Calculated properties

| Crystal | Symmetry | Method | Result |
|---|---|---|---|
| Li-Ho-Sn compound LiHoSn | P6_3mc | r2SCAN meta-GGA | Bader volume averaged over Li sites 3.6 Å³; Bader volume averaged over Ho sites 19.6 Å³; Bader volume averaged over Sn sites 45.0 Å³ |
| yttrium zinc silicide YZn11Si | C2/m | r2SCAN meta-GGA | Bader volume averaged over Y sites 16.2 Å³; Bader volume averaged over Zn sites 14.8 Å³; Bader volume averaged over Si sites 17.9 Å³ |